Computed values

DFT (PBEsol) run on Ge2SeS3 (space group Pmc21) finished: 589 nm reflectivity = 48.90 %, imaginary refractive index (589 nm) = 2.114, real part of the complex refractive index at 193 nm = 1.241, imaginary refractive index (193 nm) = 2.321